Computed values

Sb-for-W substitution in amorphous W4N (mean value over the sites sampled) was studied in PBEsol on r²SCAN geometries (remark: not checked against measurements; a learned potential made the glass; only 2 sites gave a value; sites were chosen for an easy hop of the host's atom), where its solute–vacancy binding energy for an adjacent W vacancy (positive = attraction) equals 0.92 eV, its ΔE‡ for the hop into a neighboring W vacancy equals 0.41 eV and its Ea(vacancy hop) − Ea(W self-hop), from barrier difference minus vacancy binding equals -1.35 eV.